Calculations on the reaction Mo(N(CH3)2)4* + H* → Mo(N(CH3)2)3* + HN(CH3)2* on Mo(110) precovered with 4.6 H per nm² (slab cell with a surface area of 1.75 nm²) with RPBE//rev-vdW-DF2 yield an activation barrier with respect to the separately adsorbed reactants of 1.47 eV.

With optB88-vdW//rev-vdW-DF2, we obtain for the reaction Ti(CH3)* + H* → Ti* + CH4* on Al-terminated γ-TiAl(110) (remark: the same calculation in rev-vdW-DF2 missed its lab check; the saddle is only one stage's, and another may be higher; DFT didn't follow the whole path) an activation barrier with respect to the separately adsorbed reactants of 0.91 eV.

Calculations on AlH3Cl(a) + IrCl2(a) → AlH2Cl(a) + IrHCl2(a) on an Ir(111) surface with optB88-vdW//rev-vdW-DF2 (remark: the same calculation in rev-vdW-DF2 missed its lab check; a bond is so stretched that an adsorbate may be little more than its pieces; the barrier may be far too high, as the path may not begin at the reactant's lowest pose; only an estimate, as no saddle converged) yield an activation barrier with respect to the separately adsorbed reactants of 0.46 eV.

Calculations on the reaction CH3C(CH2)CHC(CH3)CH2O* + O* → CH3C(CH)CHC(CH3)CH2O* + OH* on Ru(0001) with optB88-vdW//rev-vdW-DF2 (remark: the same calculation in rev-vdW-DF2 missed its lab check) yield an activation barrier with respect to the separately adsorbed reactants of 1.48 eV.

Calculations on the elementary step TaBr5* + SiI3* → TaBr4* + SiBrI3* on Si-terminated TaSi2(10-12) with r2SCAN+rVV10//rev-vdW-DF2 (remark: the same calculation in rev-vdW-DF2 missed its lab check; the barrier may be far too high, as the path may not begin at the reactant's lowest pose; only an estimate, as no saddle converged) yield an activation barrier with respect to the separately adsorbed reactants of 1.06 eV.

Calculations on the reaction Ti(N(CH3)2)3(Cp)* + H* → Ti(N(CH3)2)3* + CpH* on Al-terminated Al3Ti(110) with rev-vdW-DF2 (remark: this method missed its lab check; only an estimate, as no saddle converged) yield an activation barrier with respect to the separately adsorbed reactants of 1.80 eV.

Calculations on the PtCl2(CO)2(a) + SiI3(a) → PtCl(CO)2(a) + SiClI3(a) step at the silicon-terminated (011) plane of PtSi (indexed with b < a < c) with optB88-vdW//rev-vdW-DF2 (remark: the same calculation in rev-vdW-DF2 missed its lab check; a pose with a barely broken bond is lower; the path may rise further; only an estimate, as no saddle converged; the top lies below the separated reactants or products) yield an activation barrier with respect to the separately adsorbed reactants of -0.24 eV.

With optB88-vdW//rev-vdW-DF2, we obtain for CH3C* + O* → CH2C* + OH* on Rh(211) (remark: the same calculation in rev-vdW-DF2 missed its lab check) an activation barrier with respect to the separately adsorbed reactants of 0.85 eV.

Calculations on the reaction H2O* + Cl* → HCl* + OH* on Ni/Si-terminated NiSi(111) with RPBE//rev-vdW-DF2 yield an activation barrier with respect to the separately adsorbed reactants of 0.48 eV.

Calculations on Rh(CH2CHCH2)2* + H* → Rh(CH2CHCH2)* + CH3CHCH2* on RhAl(110) (Al/Rh termination) with RPBE//rev-vdW-DF2 yield an activation barrier with respect to the separately adsorbed reactants of 0.57 eV.

With optB88-vdW//rev-vdW-DF2, we obtain for the surface step TaBr2* + H* ⟶ TaBr* + HBr* on Al3Ta(110) terminated by Al (remark: the same calculation in rev-vdW-DF2 missed its lab check) an activation barrier with respect to the separately adsorbed reactants of 1.87 eV.

With r2SCAN+rVV10//rev-vdW-DF2, we obtain for Ir(CH2CHCH2)3* + H* → Ir(CH2CHCH2)2* + CH3CHCH2* on IrAl(110) (Al/Ir termination) (remark: the same calculation in rev-vdW-DF2 missed its lab check; only an estimate, as no saddle converged) an activation barrier with respect to the separately adsorbed reactants of 0.90 eV.

Calculations on the elementary step RuCl2(CO)3* + AlH2* → RuCl(CO)3* + AlH2Cl* on Al-terminated RuAl(100) with RPBE//rev-vdW-DF2 (remark: only an estimate, as no saddle converged) yield an activation barrier with respect to the separately adsorbed reactants of 0.82 eV.

With r2SCAN+rVV10//rev-vdW-DF2, we obtain for the reaction Ti(N(CH3)2)3(Cp)* + H* → Ti(N(CH3)2)3* + CpH* on N/Ti-terminated TiN(100) (remark: the same calculation in rev-vdW-DF2 missed its lab check; the path may rise further; a lower path, on which other bonds change too, may exist; only an estimate, as no saddle converged) an activation barrier with respect to the separately adsorbed reactants of 2.07 eV.

Calculations on the reaction NiCp(NO)* + O* → Ni(cyclo[CCHCHCHCH])(NO)* + OH* on Ni(111) with optB88-vdW//rev-vdW-DF2 (remark: the same calculation in rev-vdW-DF2 missed its lab check) yield an activation barrier with respect to the separately adsorbed reactants of 1.26 eV.

With optB88-vdW//rev-vdW-DF2, we obtain for the reaction W((CH3)3CN)2(N(CH3)2)2* + O* → W((CH3)3CN)2(CH3NCH2)(N(CH3)2)* + OH* on W(110) (remark: the same calculation in rev-vdW-DF2 missed its lab check) an activation barrier with respect to the separately adsorbed reactants of 1.79 eV.